Formula	Symmetry	Functional	Remark	Bulk over shear modulus	Longitudinal sound speed [km/s]	Transverse sound speed [km/s]	Mean sound speed [km/s]	Debye temperature [K]	Minimum lattice thermal conductivity [W/(m K)]	experiment
orthorhombic Ga1 Ni1 V4	Cmmm, orthorhombic	r2SCAN meta-GGA	metallic, and in good metals electrons carry most of the heat	2.44	6.43	3.31	3.71	472	1.3	-
orthorhombic Ba2 Ga1 S5 Y1	Cmc21, orthorhombic	r2SCAN+rVV10	-	1.92	4.35	2.41	2.69	270	0.58	-
delta-CsPbI3	Pnma	r2SCAN+rVV10	-	2.04	2.21	1.20	1.34	113	0.20	-
BaSr3Ge2	Pmc21	r2SCAN meta-GGA	-	1.71	3.47	1.99	2.21	201	0.39	-
monoclinic (NH4)2C8O4F4	C2/m, monoclinic	r2SCAN+rVV10	-	3.22	4.79	2.24	2.52	364	1.2	-
triclinic C14H9O10S2Yb	P-1, triclinic	r2SCAN+rVV10	-	1.90	4.31	2.39	2.67	363	1.1	-
tetragonal Au4 Ga1 Ge3 La2	P-4m2, tetragonal	r2SCAN meta-GGA	metallic, and in good metals electrons carry most of the heat	2.89	3.72	1.81	2.03	220	0.54	-
orthorhombic Mg3 Mn1 O4	Cmmm, orthorhombic	r2SCAN+U	-	1.47	8.77	5.24	5.80	808	2.3	-
trigonal O6 Si1 Sr1 Te1	P-31c, trigonal	r2SCAN meta-GGA	-	1.92	6.52	3.61	4.03	512	1.4	-
Ag2P2O7	C2/m	r2SCAN meta-GGA	-	2.52	5.32	2.71	3.04	388	1.1	-
cubic Al1 Mn1 Pd1 Ru1	F-43m, cubic	r2SCAN meta-GGA	metallic, and in good metals electrons carry most of the heat	2.21	5.85	3.10	3.47	430	1.2	-
Hf6FeSn2	P-62m	r2SCAN meta-GGA	metallic, and in good metals electrons carry most of the heat	2.01	4.11	2.25	2.50	272	0.64	-
Bi(BF4)3	P63/m	r2SCAN meta-GGA	-	1.99	3.41	1.87	2.09	268	0.74	-
LaAuIn6	P4/mmm	r2SCAN meta-GGA	metallic, and in good metals electrons carry most of the heat	4.59	3.12	1.28	1.45	145	0.36	-
orthorhombic Co1 Ir1	Pmmn, orthorhombic	r2SCAN meta-GGA	metallic, and in good metals electrons carry most of the heat	2.10	5.29	2.85	3.19	405	1.1	-
MgPdPtCu	Pmmm	r2SCAN meta-GGA	metallic, and in good metals electrons carry most of the heat	3.13	4.40	2.08	2.34	288	0.81	-
Cu2C5NH4SBr	Pc	r2SCAN meta-GGA	-	2.43	3.73	1.92	2.15	273	0.76	-
rhombohedral C2 Mg1 O6 Rb2	R-3m, rhombohedral	r2SCAN meta-GGA	-	2.21	4.95	2.63	2.94	371	1.0	-
CrSnO(BO3)	Pnma	r2SCAN+U	-	1.59	6.05	3.54	3.93	511	1.4	-
La2Ir3Al	R-3m	r2SCAN meta-GGA	metallic, and in good metals electrons carry most of the heat	2.90	4.13	2.01	2.25	251	0.63	-
hydrogen bromide phase III	-	r2SCAN+rVV10	-	1.36	2.18	1.33	1.47	157	0.35	Debye temperature = 92 K (solid, calorimetric, for 0 to 14.5 K)
Nd2CoPtO6	P21/c	r2SCAN+U	-	3.18	5.44	2.56	2.88	372	1.1	-
PrPdPb	P-62m	r2SCAN meta-GGA	metallic, and in good metals electrons carry most of the heat	2.32	3.59	1.88	2.10	216	0.49	-
cubic Mn1 Se4 Y2	Fd-3m, cubic	r2SCAN+rVV10	-	2.89	4.29	2.08	2.34	231	0.52	-
V3(PO4)4	P21/c	r2SCAN+U	-	1.43	5.78	3.48	3.85	493	1.3	-
orthorhombic Ga1 Ge2 Sc2	Immm, orthorhombic	r2SCAN meta-GGA	metallic, and in good metals electrons carry most of the heat	1.92	5.32	2.95	3.29	370	0.89	-
tetragonal Fe2 Nd2 O3 Se2	I4/mmm, tetragonal	r2SCAN meta-GGA	-	1.92	4.79	2.65	2.96	343	0.86	-
monoclinic Mg2 O13 Sn9	C2/m, monoclinic	r2SCAN meta-GGA	metallic, and in good metals electrons carry most of the heat	1.42	4.20	2.54	2.80	337	0.84	-
triclinic As2 Ba2 Co1 O8	P-1, triclinic	r2SCAN+U	-	2.28	4.42	2.33	2.60	304	0.78	-
monoclinic Ir1 S1 Sb1	P21/c, monoclinic	r2SCAN meta-GGA	-	1.68	5.17	2.98	3.31	367	0.86	-
Sr2Ni3CuP4	P-4m2	r2SCAN meta-GGA	metallic, and in good metals electrons carry most of the heat	1.73	5.76	3.29	3.66	435	1.1	-
TaRhPt4	C2/m	r2SCAN meta-GGA	metallic, and in good metals electrons carry most of the heat	2.63	4.67	2.35	2.63	316	0.85	-